Calculated properties

## 4H-SiC [P63mc], C on Si's site next to vanadium (V, which isn't a vacancy) on Si's site, 4H polytype, charge 0, spin 1/2, on the quasi-cubic site of Si and the quasi-cubic site of Si, about C1 symmetry, nucleus: C with 1 C at 1.62 Å, 2 Si at 1.93 to 1.94 Å and 1 V at 1.99 Å, 1.99 Å from the atom with the most spin
r²SCAN on HSE06 geometries results
remark: in a test radical the isotropic part was over 25% off the all-electron value
A_iso(¹³C): -19.6 MHz
axial component b of the carbon-13 hyperfine tensor (A∥ = a + 2b): -1.14 MHz